At the DFT (PBE) level, Mn$_{2}$NiO$_{3}$ (space group P$\bar{3}$m1, trigonal) shows a net magnetization of 1.58 Bohr magnetons per atom.
At the DFT (PBE) level, FeCo2 (space group P-3m1) shows a net magnetization of 1.87 Bohr magnetons per atom.
At the DFT (PBEsol) level, PaS$_{2}$ (space group Fm$\bar{3}$m, cubic) shows a net magnetization of 0.33 Bohr magnetons per atom.
At the rev-vdW-DF2 level, a sheet of CdMnCl4 (space group C2/m) (1 layer) shows a net magnetization of 0.83 Bohr magnetons per atom.
According to DFT (PBEsol), the MnFePdNi (110) surface (space group Pmm2, orthorhombic) (4.3 Å thin film) has a net magnetization of 2.05 Bohr magnetons per atom.
According to DFT-LDA, the Fe$_{2}$Co (100) surface (space group Fmmm, orthorhombic) (5.6 Å thin film) has a net magnetization of 2.34 Bohr magnetons per atom.
According to DFT (PBEsol), Ni$_{3}$Cu$_{2}$ (space group I4/mmm, tetragonal) has a net magnetization of 0.21 Bohr magnetons per atom.
At the DFT-LDA level, the (110) surface of L10 NiPt (space group P4/mmm) (11.5 Å film) shows a net magnetization of 0.53 Bohr magnetons per atom.